DFT results

Si on Ti's site in a stack of monoclinic HfO2(010) between TiN(001) electrodes with 3.7 more O per nm², in the electrode's outer plane at interface 1, at a site bonded to 5 N + 1 O, 9.4×10¹³ per cm² by r²SCAN (remark: one site in one model) → minimum bond length at the Si atom (Si–O bond) 1.67 Å, silicon Bader charge 3.13 e